Simulation summary

When a surface Hf atom (bonded to 7 O, and to O of the adsorbate; 2.5 Å below the adsorbate-free surface's top heavy atom) beside intact adsorbed Si(OEt)4 on a-HfO2 (6.7 OH/nm²) (coverage 0.84 per nm²) is calculated with r2SCAN on r2SCAN+rVV10 geometries (remark: one small patch, and a learned potential made the glass; a bond of the surface opens), the Bader charge of Hf (ground state) is 2.67 e and the Bader charge of Hf (with the core hole, counting its charge) is 2.82 e.